Formula; Space group; System; Method; Remark; Longitudinal speed of sound in a polycrystal [km/s]; Transverse speed of sound in a polycrystal [km/s]; Elastic Debye temperature [K]; experimental value
cubic SrB6 (strontium boride); Pm-3m, cubic; -; DFT (LDA); -; 9.422; 5.736; 872.2; Debye temperature 889 K
rock-salt HfN; Fm-3m; -; MACE-MPA-0 (machine-learned potential); -; 5.758; 3.061; 449.3; Debye temperature 291 K (NaCl type, 298 K, diffraction, X-ray Debye-Waller factors)
cubic Fe4ReV; F-43m, cubic; -; SevenNet-0 (machine-learned potential); -; 6.413; 2.697; 405.7; -
BaMn2F6; P-31m; -; DFT-PBEsol; -; 4.530; 2.105; 278.2; -
cubic Cu9NTe3; Pm-3m, cubic; -; PET-MAD-S 1.6 (machine-learned potential); -; 3.664; 1.238; 167.2; -
A15 Fe; Pm-3n; -; EAM (force field); -; 5.091; 2.580; 379.6; "Fe (Im-3m): longitudinal speed of sound 5.85 km/s (293 K, isotropic solid), Debye temperature 453 K (calorimetric, heat capacity Debye fit); Fe (cubic): transverse speed of sound 3.23 km/s (0 K)"
Pt7Pd; Fm-3m; -; EAM (force field); -; 4.255; 1.763; 240.9; -
cubic Zn12Cr; Im-3, cubic; -; SevenNet-l3i5 (machine-learned potential); not the ground state; 3.454; 1.337; 181.5; -
cubic Au3Cr; Pm-3m, cubic; -; PET-OMat-S (machine-learned potential); -; 3.099; 1.204; 156.9; -
Hg6TeS5; P31m; -; DFT (LDA); -; 3.234; 1.245; 141.6; -
tetragonal AuRh6Co; P4/mmm, tetragonal; -; DFT-PBEsol; not the ground state; 5.652; 3.035; 422.4; -
cubic La2PbO4; Fd-3m, cubic; -; MACE-MPA-0 (machine-learned potential); -; 3.806; 1.651; 204.8; -
cubic CdCuAgY; F-43m, cubic; -; MACE-MPA-0 (machine-learned potential); -; 3.462; 1.498; 184.2; -
LiVOsSn; F-43m; on the lattice of LiNbOsSn; PET-OMAD-S (machine-learned potential); -; 4.014; 1.643; 221.5; -
γ-copper monobromide; -; -; PET-MAD-S 1.6 (machine-learned potential); -; 3.567; 1.441; 172.1; longitudinal speed of sound 3.33 km/s (single crystal, low temperature, resonant Brillouin scattering), Debye temperature 207 K (300 K)
tetragonal Al2MnCr; P4/mmm, tetragonal; -; DFT-PBEsol; -; 6.711; 3.558; 504.8; -
monoclinic Cr2SrO5; P2_1/m, monoclinic; fixed SrV2O5 cell; DFT-PBEsol; -; 5.217; 2.975; 418.5; -
cubic AuLa; Pm-3m, cubic; -; DFT-r2SCAN; -; 3.071; 1.365; 153.3; -
cubic Hf4BO3; Pm-3m, cubic; fixed Hf4BN3 cell; SevenNet-0 (machine-learned potential); -; 5.260; 2.328; 339.5; -
cubic TlRhTaLi; F-43m, cubic; -; PET-OMat-S+D3(BJ) (machine-learned potential); -; 4.280; 2.191; 291.6; -
Pd7Ge; Fm-3m; -; PET-OMat-S (machine-learned potential); -; 4.299; 1.750; 237.9; -
cubic Cr3Si (trichromium silicide); Fm-3m, cubic; -; MACE-MPA-0 (machine-learned potential); -; 6.661; 3.133; 467.1; Cr3Si (Pm-3n): Debye temperature 439 K (film, Bloch-Grüneisen fit with parallel resistor, resistivity fit)
cubic HfWO4; P2_13, cubic; -; PET-OMat-S (machine-learned potential); -; 1.890; 1.532; 217.5; -
cubic NpN (neptunium mononitride); Fm-3m, cubic; -; PET-OMat-S (machine-learned potential); -; 3.884; 2.085; 285.7; -
orthorhombic Al4B3As7; Imm2, orthorhombic; -; DFT-r2SCAN; -; 6.541; 3.916; 486.1; -
cubic Hf4BC3; Pm-3m, cubic; -; SevenNet-0 (machine-learned potential); -; 5.938; 3.416; 480.8; -
monoclinic Ga2In2BAs5; C2, monoclinic; -; PET-OMAD-S+D3(BJ) (machine-learned potential); -; 4.558; 2.452; 290.7; -
cubic RhSi2; Fm-3m, cubic; -; PET-MAD-S 1.6 (machine-learned potential); -; 5.302; 0.944; 130.1; -
cubic ZnLi4Hf; F-43m, cubic; -; PET-OMat-S (machine-learned potential); -; 3.691; 2.012; 264.5; -
cubic Ag7Cu; Fm-3m, cubic; -; MACE-MPA-0 (machine-learned potential); -; 3.557; 1.688; 218.3; -
cubic SnPtMg; F-43m, cubic; -; MACE-MPA-0 (machine-learned potential); -; 3.621; 1.775; 213.5; -
orthorhombic IrAsS; Pmn2_1, orthorhombic; -; DFT-PBEsol; -; 5.636; 3.202; 414.8; -